{"formula": "InPd2Y", "sg": "Fm-3m", "xc": "GGA-PBEsol", "V/N [A^3/atom]": 19}
{"formula": "thallium indium sulfide", "sg": "R-3m", "xc": "r²SCAN", "ρ_calc [g/cc]": 6.56, "decomposition energy ΔEd (compound minus competing phases) [meV atom⁻¹]": -18, "cohesive energy Ec [eV per atom]": 3.30}